With MACE-MPA-0+D3(BJ) (machine-learned potential), we obtain for W3MoTe8 (space group Pmm2) a shear modulus (Hill average) of 26.71 GPa, a Young's modulus (Hill average) of 67.02 GPa and a Poisson's ratio (Hill average) of 0.254.